Computed values

compound	system	theory	remark	result
reaction HI* → H* + I* on Ru(0001) precovered with 1.3 PhEt per nm²	1.59 nm² cell, PhEt: ethylbenzene	rev-vdW-DF2	this method missed its lab check on clean surfaces' barriers; the clean surface's value is doubtful; the clean surface's cell may differ in width	ΔE_a,app (covered − clean), with gas-phase reference states 0.17 eV
V_O near the a-La₂O₃/a-HfO₂ interface	distance to interface 2 = 3.2 Å, in a-HfO₂, Hf coordination number 3	DFT-HSE06	one site in one model; a metastable level; this method missed its lab check; includes rebonding	vertical transition level relative to the a-La₂O₃ valence band maximum, q = +1 → 0 4.44 eV; reorganization energy in the final charge state, q = +1 → 0 0.99 eV; vertical transition level relative to the a-La₂O₃ valence band maximum, q = 0 → +1 2.37 eV; reorganization energy in the final charge state, q = 0 → +1 1.08 eV; ΔQ between the relaxed geometries of charge states +1 and 0 14.6 amu^½ Å
AbbA BaC-stacked antiparallel bilayer of CdI₂-type ZnBr₂ on GaSe	bottom-up stacking notation, uppercase anions, strained into a commensurate 1×1 cell	HSE06 on r2SCAN+rVV10 geometries	not checked against measurements	VBM energy at 0.21 of the way from Γ to K, with the vacuum level above the slab set to zero -6.235 eV; contribution of layer 1 from the bottom to the valence band maximum 96 %; contribution of layer 2 from the bottom to the valence band maximum 4 %; CBM energy at the Γ point referenced to the top-surface vacuum level -3.307 eV; contribution of layer 1 from the bottom to the conduction band minimum 83 %; contribution of layer 2 from the bottom to the conduction band minimum 17 %
corundum (Al₂O₃)	complex formed by a native O interstitial and Al-site La, charge 0, atom: O with 3 Al at 1.83 to 1.96 Å and 1 La at 2.51 Å, 2.5 Å from the defect	DFT-r2SCAN	-	ground-state q_Bader(O) -1.62 e; Δq_Bader(O) relative to the pristine bulk 0.05 e
an extra Sn atom in amorphous LaAlO3	charge +3, Fermi level at mid-gap, mean over cells' lowest sites	PBEsol on r2SCAN geometries	not checked against measurements; a learned potential made the glass	insertion energy relative to bulk Sn 1.64 eV; solution energy relative to an isolated Sn atom -1.93 eV
a-In–Ga–Zn–O with cation ratio In:Ga:Zn = 5:1:6	O atom (bonded to 1 In and 3 Zn; 3.10 Å from the defect) at an O vacancy (charge +2; the missing O was bonded to 2 In and 2 Zn; nearest metals In at 2.2 Å, Zn at 2.5 Å, Zn at 2.5 Å, Zn at 2.9 Å and Zn at 3.2 Å)	LAK on r2SCAN geometries	such values missed their lab check; a learned potential made the glass; includes a lasting rearrangement of the glass	nuclear quadrupole coupling constant C_Q of ¹⁷O -1.83 MHz
Si penetration into stepped Mo(321)	Si at 1.8 atoms/nm², initial state the most stable surface site, final state the most stable site 2.15–4.3 Å beneath the surface	BEEF-vdW on rescaled rev-vdW-DF2 geometries	not checked against measurements; a whole plane shifted sideways, so it may depend on the slab's size; a lower route may have been missed; the saddle leads to a state with a displaced host atom	overall electronic energy barrier (w/o ZPVE) 6.60 eV
gas-phase dissociation Co(CO)2(NO)(NMe3) → Co(CO)2(NMe3) + NO	-	ωB97M-V//ωB97X-D3(BJ)	not checked against measurements; spin-contaminated	BDE at 0 K 1.83 eV
α-cristobalite SiO₂(101) slab bearing 4.9 single silanols (≡Si-OH) per square nanometer of surface	band of the bend of OH bonded to Si (mixed with the Si-O stretch of OH bonded to Si; motion of the slab's own bonds; one mode per cell) at the reacting site before the step O-H* + Ir(EtCp)(cod) → O-Ir(cod)* + EtCpH (cod = 1,5-cyclooctadiene), cell covering 1.6 square nanometres	r2SCAN+rVV10	such values missed their lab check in r2SCAN+rVV10	harmonic wavenumber 983 cm^-1
amorphous ternary oxide containing gallium and zinc in a mole ratio of 1 to 2	Ga atom (with a share of the trapped electrons; neighbours O at 1.89, 1.96 and 1.97 Å; nearest metal Zn at 2.41 Å; 5.71 Å from the defect) at interstitial H (charge -1; as a hydroxyl; nearest metals Zn at 2.2 Å, Zn at 2.4 Å, Zn at 2.4 Å, Zn at 2.5 Å and Zn at 2.6 Å)	LAK ΔSCF on r2SCAN geometries	not checked against measurements; a learned potential made the glass; metals trap two of the electrons, and in HSE06 such forms are almost never as stable as charge +1; includes a lasting rearrangement of the glass; without the cell's charged background, about 0.2 eV higher per unit of positive charge	ΔBE(Ga 2p) relative to the Ga mean in the defect-free film -0.45 eV
non-crystalline InGaZnO₄ formed by cooling at 3 kelvin per picosecond	O atom (bonded to 1 In, 1 Ga and 1 Zn; 2.44 Å from the defect) at an O vacancy holding one H (charge -1; as H on metal; the missing O was bonded to 1 In, 1 Ga and 2 Zn; nearest metals Zn at 1.3 Å, Ga at 1.9 Å, Zn at 1.9 Å, In at 2.6 Å and Ga at 3.2 Å)	DFT-r2SCAN	such values missed their lab check; a learned potential made the glass; it may ionize in a larger cell; metals trap two of the electrons, and in HSE06 such forms are almost never as stable as charge +1	nuclear quadrupole coupling constant C_Q of ¹⁷O 4.18 MHz; electric field gradient asymmetry parameter 0.73
Cl–H bond cleavage in HCl* on Si-terminated NbSi₂(101̄2) precovered to 3.9 SiCl per nm²	1.53 nm² of surface per periodic cell	r2SCAN+rVV10//rev-vdW-DF2	the same calculation in rev-vdW-DF2 missed its lab check on clean surfaces' barriers	transition-state energy relative to the adsorbed reactant 0.25 eV; E_TS − E(separately adsorbed products) 1.23 eV; apparent activation energy relative to the gas-phase reactant -0.04 eV